{"compound": "gas-phase reaction W(OiPr)6 → W(OH)(OiPr)5 + propene", "method": "transition-state theory on ωB97M-V//PBE0-D3(BJ)", "remark": "not checked against measurements", "common logarithm of the unimolecular rate coefficient in the high-pressure limit (s⁻¹), 200 °C": -11.4, "common logarithm of the unimolecular rate coefficient in the high-pressure limit (s⁻¹), 300 °C": -6.9, "common logarithm of the unimolecular rate coefficient in the high-pressure limit (s⁻¹), 400 °C": -3.7}
{"compound": "monoclinic (P21/c) ZrO2 with Lu on 12.5% of the cation sites and Ta on 12.5% of the cation sites", "system": "stress-free, one quasi-random Zr24Lu4Ta4O64 cell", "method": "PBEsol", "remark": "not checked against measurements", "ε∞ (mean)": 5.31}
{"compound": "clean (110) facet of W", "system": "HfCl4 adsorbed on a full inhibitor layer of 2,2,6,6-tetramethyl-3,5-heptanedione (enol) (bound by Hthd → C11H19O2* + ½ H2; 1.3 per nm²), less one molecule per cell,, supercell area of 1.48 nm²", "method": "transition-state theory on optB88-vdW//r²SCAN+rVV10", "remark": "not checked against measurements; with estimated vibrations", "Arrhenius parameter Ea of molecular desorption at 250 °C [eV]": 2.89, "base-10 logarithm of the rate constant for desorption of the intact molecule in s⁻¹ at 150 °C": -16.2, "base-10 logarithm of the rate constant for desorption of the intact molecule in s⁻¹ at 250 °C": -9.6, "base-10 logarithm of the rate constant for desorption of the intact molecule in s⁻¹ at 350 °C": -5.1}
{"compound": "amorphous SiOCN with 11% H (modelled as Si40O40N18C10H14)", "system": "reaction Si-N + HF → Si-F + H-N of one molecule with one Si-N bond, at one 1.73 Å bond picked for a low transition state, with the attacked Si bonded to 2 O, 1 N and 1 C, and the leaving N to 3 Si at angles of 107° and 135° to the bond", "method": "PBE0-D3(BJ) on r²SCAN+rVV10 geometries", "remark": "the glass is a bond-switching model; the highest of 2 saddles; the attacked bond doesn't fully break", "calculated E_LUMO − E_HOMO at Γ for the TS cell [eV]": 6.57}
{"compound": "Al3Sc", "space_group": "Pm-3m", "system": "C bound to the Al vacancy", "method": "r²SCAN+rVV10 on rescaled r²SCAN geometries", "remark": "not checked against measurements", "log10 of the vacancy-to-host-atom ratio at which half of the carbon is trapped at 100 °C": -2.2, "log10 of the vacancy-to-host-atom ratio at which half of the carbon is trapped at 400 °C": -1.6, "log10 of the vacancy-to-host-atom ratio at which half of the carbon is trapped at 800 °C": -1.3}
{"compound": "gaseous WF5(NH2)", "system": "name: amidopentafluorotungsten", "method": "ωB97X-D3(BJ)", "Hirshfeld partial charge on tungsten [e]": 0.92, "lowest F Hirshfeld atomic charge [e]": -0.21, "maximum Hirshfeld partial charge among the F atoms [e]": -0.16, "Hirshfeld charge of the amido ligand [e]": 0.01}
{"compound": "gas-phase reaction Si2H6 + H2O → SiH3(OH) + SiH4", "method": "CCSD(T)//PBE0-D3(BJ)", "remark": "not checked against measurements", "298 K reaction enthalpy [kJ mol⁻¹]": -84.4}
{"compound": "model native oxide of Cu: Cu2O(100), bridging OH coverage 5.6 per nm²", "system": "bis(ethylcyclopentadienyl)ruthenium adsorbed on a full inhibitor layer of acetic acid (bound by AcOH + OH* → C2H3O2* + H2O; 5.6 per nm²), less one molecule per cell,, supercell area of 1.43 nm²", "method": "r²SCAN+rVV10", "d_min(Ru_molecule–H_inhibitor) [angstrom]": 2.99, "h(Ru) of the precursor above the uppermost heavy atom of the unperturbed layer [angstrom]": 1.7, "sum of the Bader net atomic charges over the adsorbed molecule [e]": 0.02}
{"compound": "nitrogen-on-oxygen substitutional defect in InGaZnO4 (amorphous, low density, 4.75 g/cm³)", "system": "mean over sites, EF = E_CBM, vs. ½N2 and ½O2", "method": "HISS", "remark": "a learned potential made the glass; not checked against measurements, and a related check on crystals missed; a single hole may be bound too weakly", "formation energy in charge state 0 [eV]": 4.71}
{"compound": "a-InGaZnO (In:Ga:Zn = 1:3:2)", "system": "O atom (bonded to 1 In, 1 Ga and 2 Zn at 1.86 to 2.25 Å), melt-quench model no. 7, without defects", "method": "r²SCAN", "remark": "such values missed their lab check; a learned potential made the glass", "¹⁷O QCC (C_Q) [MHz]": 3.34, "electric-field-gradient (EFG) asymmetry η": 0.87}
{"compound": "Ge", "space_group": "Fd-3m", "system": "perfect dislocation with an angle of 60° between Burgers vector and line direction, Burgers vector 1/2⟨110⟩, line along ⟨110⟩, glide plane (111), core structure: glide set, with a 5/7 ring and its core atoms paired along the line, dipole array with cores 20 Å apart", "method": "r²SCAN", "remark": "not checked against measurements", "elastic energy prefactor Kb²/(4π) of the dislocation line [eV/Å]": 0.515, "volume change per unit length of dislocation [Å³/Å]": 2.8}
{"compound": "bare Si(100), with buckled dimers (p(2×2)) versus amorphous Si2N2O with 1.7 NH2, 3.4 OH and 3.4 NH per nm²", "system": "initial uptake of B2H6 with no inhibitor, p_precursor = 10 Pa", "method": "transition-state theory on optB88-vdW//r²SCAN+rVV10 (no better than guessing on published processes)", "remark": "r2SCAN+rVV10 missed its lab check on sticking probabilities; first steps on ideal surfaces, not a film's selectivity; one patch of a glass that a learned potential made; the limits are for a further step that takes 1 s or no time; the slab has a lower form; this approach missed its lab check on selectivity; uptake on Si2N2O may be too low; uptake on bare Si may be too low", "log10(uptake rate on bare Si / uptake rate on Si2N2O) at 400 °C (lower bound)": 2.9, "log10(uptake rate on bare Si / uptake rate on Si2N2O) at 500 °C (lower bound)": 0.9, "log10(uptake rate on bare Si / uptake rate on Si2N2O) at 600 °C (lower bound)": -0.7, "upper limit on the base-10 logarithm of the ratio of precursor uptake rates on bare silicon versus Si2N2O at 400 °C": 5.5, "upper limit on the base-10 logarithm of the ratio of precursor uptake rates on bare silicon versus Si2N2O at 500 °C": 4.8, "upper limit on the base-10 logarithm of the ratio of precursor uptake rates on bare silicon versus Si2N2O at 600 °C": 4.2}
{"compound": "O at an interstitial site in amorphous In-Ga oxide (In:Ga = 2:1 at. ratio)", "system": "site whose relaxed q = 0 state is a peroxy group, bonds in Å: first O to Ga 2.07, In 2.31 and In 2.55, second O to In 2.14 and 2.19", "method": "r²SCAN", "remark": "a learned potential made the glass; not checked against measurements, and a related check on crystals missed; a single hole may be bound too weakly; one site in one model", "correlation energy U including structural relaxation [eV]": -0.68}
{"compound": "Ti(OMe)4 adsorbed on bare Ir(111)", "system": "adsorbed as the whole molecule, 0.98 per square nanometre", "method": "r²SCAN+rVV10", "remark": "this method missed its lab check; counts from the monomer, though the vapour can be largely dimers", "adsorption energy E_ads (negative = exothermic) [eV]": -2.59}
{"compound": "Rh", "space_group": "Fm-3m", "system": "unsupported 1.14-nm-thick nanosheet with (100) faces, made, 6 monolayers, 300 K, transport along [001]", "method": "PBEsol + non-self-consistent spin-orbit coupling on rescaled r²SCAN geometries", "remark": "not checked against measurements", "width-normalized ballistic conductance at ΔEF = -0.2 eV [G₀/nm]": 27.0, "width-normalized ballistic conductance at ΔEF = -0.1 eV [G₀/nm]": 27.0, "width-normalized ballistic conductance at ΔEF = +0.1 eV [G₀/nm]": 25.4, "width-normalized ballistic conductance at ΔEF = +0.2 eV [G₀/nm]": 26.1}
{"compound": "amorphous InGaO_x (In/Ga = 1/2)", "system": "O atom (bonded to 3 Ga; 3.50 Å from the defect) at interstitial H (charge -1; as a hydroxyl; nearest metals In at 2.6 Å, In at 2.8 Å, Ga at 2.9 Å, Ga at 3.0 Å and Ga at 3.4 Å)", "method": "r²SCAN", "remark": "such values missed their lab check; a learned potential made the glass; metals trap two of the electrons, and in HSE06 such forms are almost never as stable as charge +1", "¹⁷O QCC (C_Q) [MHz]": 6.12, "electric-field-gradient (EFG) asymmetry η": 0.13}
{"compound": "polar orthorhombic HfO2 (space group 29) with cation-site Pr at 6.25% and compensating O vacancies on 1.56% of the O sublattice", "system": "zero stress, single Hf30Pr2O63 SQS, single domain, axis 1 ∥ long axis, axis 3 ∥ P (fluorite reference)", "method": "PBEsol", "remark": "not checked against measurements", "elastic stiffness constant C44 [GPa]": 85, "elastic stiffness constant C55 [GPa]": 79, "elastic stiffness constant C66 [GPa]": 114}
{"compound": "the gas-phase dissociative electron attachment e⁻ + WFCl3 → WFCl2 + Cl⁻", "method": "r²SCAN-D4//ωB97X-D3(BJ)", "remark": "not checked against measurements", "Eth (thermochemical, 0 K) [eV]": 0.39}
{"compound": "the first transition state in the aqueous cleavage of the Ge-O bond of GeH(GeH3)2-OH (a cluster model of germanium) by HF with H3O⁺", "system": "3 further explicit waters, etchant at 1 mol/L, its parts already together, associative path; at this point: Ge-F forms and H transfer", "method": "ωB97M-V/SMD//B3LYP-D4", "remark": "a structure keeps a stray imaginary mode", "Wiberg bond index of the Ge–O bond to the leaving group": 0.41, "IAO atomic charge at the Ge centre [e]": 0.53, "IAO charge on the leaving O [e]": -0.70, "Wiberg bond index of the forming Ge–F bond": 0.21}
{"compound": "non-crystalline Ta2O5 with 4.7 surface OH groups per square nanometer", "system": "reaction O-H* + Hf(NMe2)4 → O-Hf(NMe2)3* + HNMe2 (Hf(NMe2)4 = tetrakis(dimethylamido)hafnium) at a full inhibitor layer of ethanol (bound by EtOH + OH* → C2H5O* + H2O; 4.7 per nm²), less one molecule per cell,, supercell area of 1.27 nm²", "method": "HSE06-D3(BJ)//r²SCAN+rVV10", "remark": "not checked against measurements; one patch of a glass that a learned potential made; the slab has a lower form", "E(adsorbed products) − E(separated reactants) [eV]": -2.02, "reaction energy to the fully separated products, referenced to the separated reactants [eV]": -1.88}
{"compound": "the gas-phase ion-pair formation e⁻ + SiH3(OSiMe3) → SiH3⁻ + OSiMe3⁺ (rearranged) + e⁻", "method": "PBE0-D3(BJ)//ωB97X-D3(BJ)", "remark": "not checked against measurements", "Eth (thermochemical, 0 K) [eV]": 9.95}
{"compound": "hydroxylated α-Al2O3(0001), with 15.3 bridging OH per nm²", "system": "reaction Ru(dmbd)(CO)3 → Ru(dmbd)(CO)2* + CO (neutral ligand's displacement; dmbd = 2,3-dimethylbutadiene), 1.37 nm² cell", "method": "transition-state theory on ωB97M-V//r²SCAN+rVV10", "remark": "not checked against measurements", "log₁₀ of the first-order rate constant for reaction from the adsorbed state, in s⁻¹, at 100 °C": -6.9, "log₁₀ of the first-order rate constant for reaction from the adsorbed state, in s⁻¹, at 200 °C": -2.4, "log₁₀ of the first-order rate constant for reaction from the adsorbed state, in s⁻¹, at 300 °C": 0.4, "log₁₀ of the first-order rate constant for reaction from the adsorbed state, in s⁻¹, at 400 °C": 2.5}
{"compound": "SiF3I_ads → SiF2I_ads + F_ads on silicon-terminated tetragonal MoSi2(112)", "method": "rev-vdW-DF2", "remark": "not checked against measurements", "reaction energy at infinite separation of the adsorbed species [eV]": -1.10}
{"compound": "bismuth cluster (n = 4) on a monolayer WSe2 support", "system": "most stable cluster geometry obtained, surface reaction not included", "method": "PBEsol", "remark": "the same calculation in r2SCAN+rVV10 missed its lab check", "−E_form per atom of the adsorbed cluster, relative to isolated adatoms (positive = stable) [eV]": 2.22, "single-atom removal energy, referenced to an isolated adatom on the surface [eV]": 3.68, "per-atom atomisation energy of the adsorbed cluster into gas-phase atoms, leaving the clean slab [eV]": 2.48, "splitting energy into 2-atom + 2-atom adsorbed clusters [eV]": 3.37}